α-trisilicon tetranitride (P31c), point defect Y_Si, 6c Wyckoff site, 4 N neighbors at an average of 1.74 Å, chemical potentials referenced to the elemental phases (Δμ_i = 0) by rev-vdW-DF2 with HSE06 band edges (remark: not converged with the cell's size; not checked against measurements) → E_form (E_F at midgap) 1.48 eV, equilibrium charge state for a mid-gap Fermi level -1 e
thermal ALD of TiSi2 films on a (021)-oriented, Si-terminated C49-TiSi2 substrate (axes a < c < b) by successive exposures to TiBr4 and Si3H8, doses: 10 Pa for 2 s then 100 Pa for 10 s, with 5 s purges by a mean-field microkinetic model on RPBE//rev-vdW-DF2 (worse than guessing on published processes) (remark: this model missed its lab check; some by-products' volatility is assumed; no growth of TiSi2; that may be false, as this functional puts deposition too far uphill) → net growth per cycle (GPC) of Si at 400 °C 0.00 atoms/nm², net growth per cycle (GPC) of Ti at 400 °C 0.00 atoms/nm²
Re(0001) with 5.7 Cl per nm² on its terrace, etch step *ReCl2 + *Cl → ReCl3(g) (the Re is an adatom, and takes Cl from the terrace), 1.05 nm² cell by RPBE//r2SCAN+rVV10 (remark: not checked against measurements; the open-shell product is less sure) → E_rxn to the isolated products 3.23 eV, energy of the desorbed gaseous product relative to its adsorbed state 2.79 eV, ΔE_des of the volatile product from its most stable adsorbed configuration located 3.18 eV
AlN(0001) with H background coverage around the reaction site, reaction GaH(g) + NH2* → NH(GaH2)* (insertion in a surface bond) at a surface Al atom, 0.75 ML H coverage, H on an adjacent Al, 1.00 nm² surface cell by r2SCAN+rVV10 (remark: the surface rearranged as it relaxed) → Bader net atomic charge on the reacting N atom, transition state -1.59 e, Bader net atomic charge on the reacting H atom, transition state 0.03 e, Bader net atomic charge on the reacting Ga atom, transition state 0.92 e
diamond cubic elemental silicon (Fd-3m), Ge_Si–Cl_i complex, charge +1, atom: Cl with 2 Si at 2.14 Å, part of the defect by HSE06 ΔSCF on r2SCAN geometries (remark: such values missed their lab check, which had only other elements; one k-point can split like atoms by about 0.3 eV) → Cl 2p core-level binding energy shift relative to interstitial Cl in charge state +1 -0.01 eV
4H-SiC(0001) with all other sites capped by H, reaction SiHCl(g) → SiHCl* (addition to dangling bonds; the Si atom bridges the two sites) at two neighbouring top atoms (bare Si and bare Si), slab model with a 0.98 nm² lateral cell by RPBE//r2SCAN+rVV10 (remark: not checked against measurements; its electronic state is in doubt) → reaction energy ΔE, separated reactants → product -3.10 eV
a-TiO2 (4.1 OH/nm²), reaction O-H* + Ru(tmm)(CO)3 → O-Ru(CO)3(tmm·H)* (Ru(tmm)(CO)3 = tricarbonyl(trimethylenemethane)ruthenium) at a full inhibitor layer of butanethiol (bound by BuSH + OH* → C4H9S* + H2O; 2.7 per nm²), 1.46 nm² of surface per supercell by optB88-vdW//r2SCAN+rVV10 (remark: not checked against measurements; a higher saddle may lie on the way; a surface atom is drawn up, over an unknown barrier; an unconfirmed saddle; one patch of a glass that a learned potential made) → transition-state energy referenced to the reactants at infinite separation 0.78 eV, surface reaction barrier starting from the adsorbed state 1.73 eV, change in transition-state energy on inhibition, inhibited minus uninhibited, most favourable site on each surface 0.68 eV
boron nitride (BN) (F-43m), Ge_B at the (111) intrinsic stacking fault, charge state +1 by r2SCAN meta-GGA → Bader charge of Ge at the site nearest the fault plane 2.21 e, d_min(Ge–X) at the site nearest the fault plane, X = any neighboring atom 1.762 Å, Q_Bader(Ge), far from the fault 2.20 e, shortest bond length of Ge in the bulk-like region away from the fault 1.755 Å